PBEsol predicts that orthorhombic TiWRu2 (Cmcm) has an electronic density of states near the Fermi level (within about 0.2 eV) of 0.942 states/eV per atom, a G_VRH of 91.52 GPa, a polycrystalline Young's modulus (Hill) of 247.1 GPa, a Poisson's ratio (Voigt–Reuss–Hill average) of 0.350, an aggregate compressional wave velocity V_P of 5.625 km/s and a transverse acoustic velocity v_T in polycrystalline form of 2.703 km/s. SCAN gives hexagonal CaRu3B2 (P6/mmm) (in the CaCo3B2 lattice) an electronic density of states near the Fermi level (within about 0.2 eV) of 0.707 states/eV per atom.